At the PBEsol level, a neutral Ge-on-W antisite (next to 3 Ge and 7 Si) in VW4Ge2Si8 in Fmm2 (45-atom cell) shows a near-Fermi-level density of states (DOS, window half-width ≈ 0.4 eV) of 0.223 states/eV per atom. At the AM05 level, MgAl2Se4 in I-42m shows a m_e* of 0.18 m_e. According to optB88-vdW, a 2D slab of HfTa2Se6 in C2/m (1L) has a vacuum work function of 5.08 eV. At the SevenNet-l3i5 (machine-learned potential) level, the point defect Vac_Ti× (site 1 of 2) in Cr2Ti2NbN5 in I4mm (50-atom cell, μ_i = μ_i(pure element)) (remark: not the ground state) shows a formation energy of 3.71 eV.